DFT results

| crystal | space group | system | method | remark | result |
|---|---|---|---|---|---|
| Ta(110) surface, no adsorbates or surface termination groups | - | reaction WCl5 → WCl4* + Cl* (dissociative adsorption), 1.23 nm² surface cell | RPBE//r2SCAN+rVV10 | not checked against measurements | adsorption energy of the reactant before it reacts (negative values mean binding) -4.67 eV; product energy referenced to the separated reactants, at the energetically preferred site found -5.19 eV |
| fluorinated monoclinic ZrO2(-111) surface at a F coverage of 18.0 nm⁻² | - | reaction Zr* + 4 F* + 2 HNMe2(g) → Zr vacancy + ZrF2(NMe2)2(g) + 2 HF(g) at a top Zr atom (originally bonded to 6 F; already out on the surface, 6.4 Å from its lattice site), 1.33 nm² cell of a rebuilt version of the surface | r2SCAN+rVV10 | this method missed its lab check on which materials etch; the surface has many rebuilt forms, and lower ones may exist; the surface is metastable, as it has a lower form | energy change of the overall reaction per etched atom 4.85 eV |
| 4H-SiC | P63mc | Ti on Si's site next to interstitial O, 4H polytype, charge -1, spin 1/2, on the quasi-cubic site of Si, about Cs symmetry, nucleus: C with 4 Si at 1.86 to 1.90 Å, 4.68 Å from the atom with the most spin, mean of 2 alike | r2SCAN on HSE06 geometries | this charge is never the stable one; sensitive to the k-mesh | site spin magnetisation (Voronoi-cell integration) 0.011 electrons |
| bare tetragonal SrTiO3(001), SrO-ended | - | ordered monolayer of the phosphonic acid C8H19O3P (R-PO(OH)2 → RPO3H* + H*, R = octyl, H* on a surface anion), 3-molecule cell, 4.95 molecules/nm² | rev-vdW-DF2 | this kind of calculation missed its lab check; such tilts were far too large | average angle between the molecular tails and the surface normal 25.7 deg |
| A-type La2O3 | - | F dopant on an O site neighboring a N dopant on an O site, charge -1, spin 1/2, on the O site with 6 La at a mean 2.73 Å and the O site with 4 La at a mean 2.39 Å, about Cs symmetry, nucleus: N with 4 La at 2.30 to 2.40 Å, part of the defect, 4.63 Å from the atom with the most spin | PBEsol on HSE06 geometries | this charge is never the stable one; the defect's images may have set the spin's place | isotropic hyperfine parameter A_iso of ¹⁴N -0.02 MHz; nitrogen-14 anisotropic hyperfine parameter (A∥ − a)/2 1.28 MHz; ¹⁴N NQCC 0.82 MHz; site spin magnetisation (Voronoi-cell integration) 0.049 electrons |
| a-InGaO (In:Ga = 3:1) | - | O atom (bonded to 4 In at 2.14 to 2.32 Å), quenched, defect-free, sample ID 8 | LAK on r2SCAN geometries | such values missed their lab check; a learned potential made the glass | ¹⁷O quadrupolar coupling constant C_Q -1.21 MHz |
| amorphous InGaZnO_x (In/Ga/Zn molar ratio 2/1/3) | - | O atom (neighbours Ga at 1.82 Å (which has 4 O), Zn at 1.90 Å (4 O), In at 2.21 Å (6 O), In at 2.63 Å (6 O)), non-defective cell, melt-quench realization 3, spectrum broadened by 1 eV, photon energies calibrated using the experimental ZnO peak | r2SCAN with half a core hole | not checked against measurements; a learned potential made the glass | O K-edge XANES peak height (absolute cross section, peak 1 of 3) 1.02 Mb; O K-edge XANES peak height (absolute cross section, 2nd of 3 peaks) 0.98 Mb; σ_abs at the 3rd of 3 O K-edge peaks 0.46 Mb |
| wurtzite AlN | P63mc | Hf on Al's site next to Mg on Al's site, charge +1, spin 1/2, about Cs symmetry, nucleus: Al with 4 N at 1.89 to 1.90 Å, 2.85 Å from the atom with the most spin | r2SCAN on HSE06 geometries | the isotropic part lacks core polarization | isotropic hyperfine parameter a for ²⁷Al 6.90 MHz; ²⁷Al anisotropic hyperfine constant b (A∥ = a + 2b) 0.40 MHz |